compound  system  theory  remark  W–Cl distance in the transition state, breaking bond [Å]  transition-state imaginary-mode wavenumber with immobile slab atoms, sign dropped [1/cm]  q_ads(TS), net Bader charge [e]  change in forward activation energy on including zero-point energy [eV]
Cl transfer to the surface (WOCl4* → WOCl3* + Cl*) on the Si-terminated (112) slab of tetragonal WSi2 with a preadsorbed H layer of 7.2 atoms nm⁻²  supercell area of 1.24 nm²  rev-vdW-DF2  the layer rearranges into a higher form than its reference, and a lower one may exist; DFT didn't follow the whole path  2.36  21  -1.02  -0.01